DFT results

r2SCAN gives ScSbO3 [R3m] a net moment of 0.00 μB/atom.
r2SCAN gives Li2WMoAl4 [P4/mmm] a net moment of 0.02 μB/atom.
r2SCAN gives MgScGaO4 [P2/m, #10] a net moment of 0.00 μB/atom.
r2SCAN+rVV10 predicts that Na2Ca2MgCo2Si2 [I4mm] has a net moment of 0.00 μB/atom.
r2SCAN+rVV10 predicts that LaSbSe [P4/nmm, #129] has a net moment of 0.00 μB/atom.
r2SCAN+rVV10 predicts that SiPCl [R3m, #160] has a net moment of 0.00 μB/atom.
r2SCAN+rVV10 gives KTh2O2 [I4/mmm, #139] (remark: the magnetic order is undecided) a net moment of 0.14 μB/atom.
HSE06 gives Mn3MoN4 [Pmn21, #31] a net moment of 0.00 μB/atom.
r2SCAN gives Mg4Al6O12Te [I-43m, #217] a net moment of 0.00 μB/atom.
r2SCAN predicts that Ba4Ge3O10 [C2/c, #15] has a net moment of 0.00 μB/atom.
r2SCAN gives orthorhombic perovskite calcium titanate a net moment of 0.00 μB/atom.
r2SCAN gives Mg4PoSe3 [P-3m1, #164] a net moment of 0.00 μB/atom.
r2SCAN+U predicts that SrMo2(PO4)3 [P-1, #2] has a net moment of 0.00 μB/atom.
r2SCAN+rVV10 gives Na5InC12(BH4)2 [P3m1] a net moment of 0.00 μB/atom.
r2SCAN+rVV10 predicts that Hg2ZnGeTe4 [I-42m, #121] has a net moment of 0.00 μB/atom.
r2SCAN gives CuAu2Hg2 [I4/mmm] a net moment of 0.00 μB/atom.